DFT results

When In on Al's site near the interface of Al2O3 on As-terminated In0.5Ga0.5As(001) (5.1 Å into the amorphous Al2O3 from interface 1, the upper As-terminated (001) face of In0.5Ga0.5As against Al2O3, at a site bonded to 5 O) is calculated with HISS (remark: one site in one model; a metastable level in HSE06; includes a wider rearrangement of the stack; not converged with the cell's size; the same calculation in HSE06 missed its lab check), the -1/-2 trap level above the In0.5Ga0.5As valence band edge is 0.51 eV.